Crystal & Space group & Method & E$_{form}$ [eV/atom] \\
\hline
Bi2GeO4(SO4) & I-4 & HSE06 & -1.34 \\